{"formula": "Hf2Pd3Ag", "sg": "P4mm, tetragonal", "xc": "rev-vdW-DF2", "remark": "doubtful: it includes the strain energy of another functional's geometry", "formation energy [eV per atom]": -0.7}
{"formula": "NaCuGa2O4", "sg": "P-6m2, hexagonal", "xc": "DFT-HSE06", "volume [Å³ per atom]": 12}